First-principles data

CoRu in Cmmm, no. 65 / optB88-vdW / DOS within ~0.2 eV of EF: 1.664 states/eV per atom / avg. Fermi velocity vF: 3.262 10⁵ m/s / near-EF spin polarization: -22.55 % / largest local magnetic moment (spin contribution): 1.619 μB
Al3N2As in P3m1 / r2SCAN meta-GGA / DOS within ~0.2 eV of EF: 0.162 states/eV per atom
elemental selenium in C2/m, no. 12, at 4.5 GPa / PBE+D3(BJ) (remark: doubtful) / DOS within ~0.2 eV of EF: 0.147 states/eV per atom
GaN in P-6m2 / r2SCAN meta-GGA / DOS within ~0.2 eV of EF: 0.197 states/eV per atom / avg. Fermi velocity vF: 5.032 10⁵ m/s / total energy per atom referenced to the wurtzite (B4) structure: 954.6 meV/atom
W2Nb2C3N in Fmm2, no. 42 / DFT-LDA / DOS within ~0.2 eV of EF: 0.377 states/eV per atom
Bi2Cu3Au3 in Amm2, no. 38 / DFT (PBE) / DOS within ~0.2 eV of EF: 0.351 states/eV per atom
FeRhAsBi in P3m1 / SCAN (remark: not the ground state) / DOS within ~0.2 eV of EF: 0.695 states/eV per atom / avg. Fermi velocity vF: 5.084 10⁵ m/s / near-EF spin polarization: -19.83 % / largest local magnetic moment (spin contribution): 2.694 μB
sodium hyperoxide in P4_2/mnm, no. 136 / PW91 / DOS within ~0.2 eV of EF: 1.727 states/eV per atom